Calculated properties

formula	space group	functional	remark	volume [Å³ per atom]
ordered Sn0.25Si0.25Ge0.5	R3m	PET-MAD-S 1.6 (machine-learned potential)	-	25
ordered Sn2.5Si0.5Pb2	R3m	SevenNet-l3i5 (machine-learned potential)	doubtful: it relaxed to a cell whose proportions differ from the given one's by over 8%	37